Compound; Symmetry; Case; Theory; H-V bond distance at the defect site [angstrom]; Total spin magnetic moment [μ_B]
4H-SiC; P63mc, hexagonal; defect pair of a vanadium-for-Si substitution and the H interstitial, 4H polytype, charge state -1, quasi-C3v point group; DFT (r2SCAN); 1.670; 1